Crystal & Case & Functional & Remark & log₁₀(D / cm² s⁻¹) in charge state +2 at 100 °C & log₁₀(D / cm² s⁻¹) in charge state +2 at 200 °C & log₁₀(D / cm² s⁻¹) in charge state +2 at 300 °C & log₁₀(D / cm² s⁻¹) in charge state +2 at 400 °C \\
\hline
O vacancy in a-InGaZnO4 & number of atoms: 168, sample index: 5 & HSE06 (relaxed in HSE06) + transition-state theory with r²SCAN prefactors & a learned potential made the glass; not checked against measurements; corrected for the glass's own relaxation & -17.6 & -14.2 & -12.0 & -10.5 \\